Calculated properties

Calculations on SrPbTeO6 [P312] (+3% [0001]/[11-20] shear strain) with DFT (PBEsol) yield a calculated bandgap of 1.8 eV.
With r2SCAN meta-GGA, we obtain for intermetallic Ta2CuAl5 [P4/mmm] a calculated bandgap of 0.0 eV.
Calculations on the magnesium aluminum selenide MgAl2Se4 [I-42m] (+3% biaxial strain parallel to (001), zero out-of-plane strain) with DFT-LDA yield a calculated bandgap of 1.8 eV.
In the lab, Cu2ZnSnSe4 (kesterite, I-4) at ambient pressure shows a band gap of 1.0 eV (approximate value). Calculations on kesterite CZTSe [I-4] (at 4.5 GPa) with evGW0@r2SCAN yield a calculated bandgap of 0.4 eV.
With DFT-LDA, we obtain for the sodium zirconium selenide Na2ZrSe3 [C2/m] a calculated bandgap of 1.2 eV.
Calculations on the titanium manganese telluride TiMnTe4 [P-3m1] (at 1.5 GPa) with HSE06 hybrid DFT yield a calculated bandgap of 0.0 eV.
When unstrained SrNbNO2 (phase not stated) is measured, the band gap is 1.8 eV. With DFT (PBEsol), we obtain for SrNbNO2 [I4cm] (-1% uniaxial deformation along [110]) a calculated bandgap of 1.2 eV.
Calculations on InAl5As3Sb3 [P3m1] (-1% (11-20) biaxial strain) with r2SCAN meta-GGA yield a calculated bandgap of 0.8 eV.
Calculations on Ga2AlNAs2 [Cm] with TM yield a calculated bandgap of 0.0 eV.
Calculations on the hafnium zirconium tin selenide HfZrSn2Se8 [I-4m2] (at the lattice parameters of HfZrSn2S8) with DFT (PBEsol) yield a calculated bandgap of 0.6 eV.
Calculations on intermetallic PdCu2Ga [P4/mmm] with HSE06 hybrid DFT yield a calculated bandgap of 0.0 eV.
In the lab, unstrained BeO (bromellite, P63mc) shows a band gap of 10.2 eV. Calculations on BeO (beryllium oxide) [P42/mnm] (-1.2% (100) biaxial strain) with HSE06 hybrid DFT yield a calculated bandgap of 9.2 eV.